DFT results

[r²SCAN] tetragonal HfO4Sn [I-4m2], hafnium 4f core state, reference: hafnium, in space group 194: binding energy from the valence band top = 13.91 eV, binding energy shift = -0.29 eV, initial state part of the shift = -2.41 eV, screening part of the shift = 2.12 eV
[HSE] Ba2CuSi2O7 [P-421m], O 1s core level: binding energy from the valence band top = 527.24 eV
[r²SCAN] wurtzite MgSe, magnesium 2p core state, reference: magnesium, in space group 194: binding energy from the valence band top = 49.19 eV, binding energy shift = -0.31 eV, initial state part of the shift = -1.76 eV, screening part of the shift = 1.45 eV
[HSE] tetragonal BaS2Se [P-42_1m], selenium 3d5/2 core state: binding energy from the valence band top = 54.07 eV
[r²SCAN+U] rhombohedral Ba6Ni5O15 [R32], barium 3d5/2 core state: binding energy from the valence band top = 776.91 eV
[r²SCAN] tetragonal O5SiSr3 [P4/ncc], strontium 3d core state, reference: strontium, in space group 225: binding energy from the valence band top = 131.81 eV, binding energy shift = -2.39 eV, initial state part of the shift = -4.24 eV, screening part of the shift = 1.85 eV
[HSE] monoclinic Ga7N8Sc [Cm], nitrogen 1s core state: binding energy from the valence band top = 394.22 eV
[HSE] Ba3V2O8 [R-3m], Ba 3d5/2 core level: binding energy from the valence band top = 772.94 eV
[HSE] triclinic CuFNbO3 [P-1], oxygen 1s core state: binding energy from the valence band top = 526.81 eV
[r²SCAN] wurtzite BeO [P6_3mc], beryllium 1s core state, reference: beryllium, in space group 194: binding energy from the valence band top = 110.34 eV, binding energy shift = -1.46 eV, initial state part of the shift = -4.20 eV, screening part of the shift = 2.74 eV
[r²SCAN] orthorhombic Ba4OP2 [Cmce], barium 3d core state, reference: barium, in space group 229: binding energy from the valence band top = 779.51 eV, binding energy shift = -0.99 eV, initial state part of the shift = -1.98 eV, screening part of the shift = 1.00 eV
[r²SCAN] PtS [P42/m], Pt 4f core level, reference: platinum, in space group 225: binding energy from the valence band top = 71.79 eV, binding energy shift = 0.72 eV, initial state part of the shift = -0.35 eV, screening part of the shift = 1.07 eV
[HSE] orthorhombic Cu2S4SiZn [Pmn2_1], zinc 2p3/2 core state: binding energy from the valence band top = 1018.92 eV
[HSE] pseudowollastonite-type O3SiSr, strontium 3d5/2 core state: binding energy from the valence band top = 129.29 eV
[HSE] cubic AlAs4In3 [P-43m], indium 3d5/2 core state: binding energy from the valence band top = 441.19 eV
[r²SCAN] orthorhombic SV [Cmcm], vanadium 2p core state, reference: vanadium, in space group 229: binding energy from the valence band top = 512.37 eV, binding energy shift = 0.27 eV, initial state part of the shift = -0.70 eV, screening part of the shift = 0.97 eV
[HSE] monoclinic MoO6Y2, yttrium 3d5/2 core state: binding energy from the valence band top = 153.68 eV
[r²SCAN] cubic GaIn3O6 [Ia-3], indium 3d core state, reference: indium, in space group 139: binding energy from the valence band top = 442.46 eV, binding energy shift = -1.44 eV, initial state part of the shift = -3.13 eV, screening part of the shift = 1.70 eV
[r²SCAN] Ga8BiAs7 [F-43m], As 3d core level, reference: arsenic, in space group 166: binding energy from the valence band top = 40.76 eV, binding energy shift = -0.94 eV, initial state part of the shift = -1.16 eV, screening part of the shift = 0.22 eV
[r²SCAN] defect spinel O8Ti3Zn2, zinc 2p core state, reference: zinc, in space group 194: binding energy from the valence band top = 1019.16 eV, binding energy shift = -2.64 eV, initial state part of the shift = -4.44 eV, screening part of the shift = 1.79 eV
[r²SCAN] rhombohedral B2BaO6Zr [R-3], zirconium 3d core state, reference: zirconium, in space group 194: binding energy from the valence band top = 180.10 eV, binding energy shift = 1.30 eV, initial state part of the shift = -1.22 eV, screening part of the shift = 2.52 eV
[r²SCAN+U] rhombohedral BiFeO3 [R3m], bismuth 4f7/2 core state: binding energy from the valence band top = 157.14 eV
[HSE] chalcopyrite CuGaTe2 [I-42d], tellurium 3d5/2 core state: binding energy from the valence band top = 569.73 eV
[HSE] stannite Cu2GeHgS4, germanium 3d5/2 core state: binding energy from the valence band top = 29.96 eV
[r²SCAN] tetradymite-type Sb2SeTe2 [R-3m], tellurium 3d core state, reference: NiTe2, in space group 164: binding energy from the valence band top = 572.64 eV, binding energy shift = 0.02 eV, initial state part of the shift = -0.28 eV, screening part of the shift = 0.30 eV
[r²SCAN] tetragonal Mg2P4SiSn [I-4], phosphorus 2p core state, reference: CoP, in space group 62: binding energy from the valence band top = 127.28 eV, binding energy shift = -2.22 eV, initial state part of the shift = -2.82 eV, screening part of the shift = 0.59 eV
[HSE] double perovskite Ba2NbO6Y, niobium 3d5/2 core state: binding energy from the valence band top = 203.04 eV
[HSE] tetragonal BaO3Zr [I4/mcm], barium 3d5/2 core state: binding energy from the valence band top = 773.31 eV
[r²SCAN] HP-clinoenstatite MgO3Si, oxygen 1s core state, reference: IrO2, in space group 136: binding energy from the valence band top = 529.40 eV, binding energy shift = -0.60 eV, initial state part of the shift = -3.56 eV, screening part of the shift = 2.96 eV
[HSE] cubic Al3InP4 [P-43m], aluminum 2p3/2 core state: binding energy from the valence band top = 72.46 eV
[HSE] chalcopyrite-type P2SnZn, tin 3d5/2 core state: binding energy from the valence band top = 482.69 eV
[r²SCAN+U] V2O3 [C2/c], V 2p3/2 core level: binding energy from the valence band top = 514.55 eV